DFT results

- thermal ALD of Ru on Ru(0001) from Ru(cod)(CO)3, then O2, then H2, doses: 10 Pa for 2 s then 100 Pa for 10 s then 100 Pa for 10 s, with 5 s purges, cod: 1,5-cyclooctadiene: a mean-field microkinetic model on optB88-vdW//rev-vdW-DF2 (worse than guessing on published processes) (remark: this model missed its lab check; the model has no sink for the precursor's carbon, so any that stays limits growth; near this end, the cycles swing, perhaps falsely, and their mean is taken) T<sub>min</sub> of the ALD window (scan range 50–400 °C) 350 °C
- rhodium thermal ALD on a Rh(111) substrate with [Rh(hfac)(CO)<sub>2</sub>] as precursor and O<sub>2</sub> and NH<sub>3</sub> as first and second co-reactants, doses: 10 Pa for 2 s then 100 Pa for 10 s then 100 Pa for 10 s, with 5 s purges, hfac: hexafluoroacetylacetonate: a mean-field microkinetic model on rev-vdW-DF2 (worse than guessing on published processes) (remark: this model missed its lab check; the model has no sink for the precursor's carbon, so any that stays limits growth; the precursor may go on decomposing, so the real window may end far lower; the film may be impure) T<sub>min</sub> of the ALD window (scan range 50–400 °C) 350 °C
- molybdenum thermal ALD on the Mo(110) surface by alternating Mo(C<sub>6</sub>H<sub>6</sub>)(CO)<sub>3</sub> and N<sub>2</sub>O pulses, doses: 10 Pa for 2 s then 100 Pa for 10 s, with 5 s purges: a mean-field microkinetic model on RPBE//rev-vdW-DF2 (worse than guessing on published processes) (remark: this model missed its lab check; the model has no sink for the precursor's carbon, so any that stays limits growth; saturation is unsure, as dense layers rebuild the surface; near this end, growth that counts as self-limited may still rise with the dose) T<sub>min</sub> of the ALD window (scan range 50–400 °C) 175 °C
- Ir thermal ALD on the Ir(111) surface with Ir(acac)3 as the precursor and NH<sub>3</sub> as the co-reactant, doses: 10 Pa for 2 s then 100 Pa for 10 s, with 5 s purges, acac: acetylacetonate: a mean-field microkinetic model on rev-vdW-DF2 (worse than guessing on published processes) (remark: this model missed its lab check; the model has no sink for the precursor's carbon, so any that stays limits growth; rests on which adsorbates are assumed to crowd each other; the precursor may go on decomposing, so the real window may end far lower; the film may be impure) T<sub>min</sub> of the ALD window (scan range 50–400 °C) 325 °C